DFT results

When the gas-phase reaction Sn(allyl)Cl3 → SnCl3 + allyl is calculated with a collision-limit estimate on ωB97M-V//PBE0-D3(BJ) (remark: not checked against measurements), the log10(k∞,max/s⁻¹) at 200 °C is -5.3, the log10(k∞,max/s⁻¹) at 300 °C is -1.1 and the log10(k∞,max/s⁻¹) at 400 °C is 1.8.
When HNMe2 adsorbed on chlorinated rutile TiO2(110), with 2.6 terminal Cl and 2.6 bridging Cl per nm² (molecular adsorption, coverage 0.87 nm⁻²) is calculated with r2SCAN+rVV10, the net QTAIM charge of the adsorbate is 0.14 e and the adsorption-induced vacuum level shift is -0.58 eV.